Compound & Space group & Theory & V/N [Å3/atom] \\
\hline
tetragonal CaZn & P4/mmm & optB88-vdW & 23.0 \\